Calculations on tetragonal InN4Sc2Y (#119) with DFT (PBE) yield a unit-cell parameter a of 4.680 angstrom and a cell length c of 9.334 angstrom.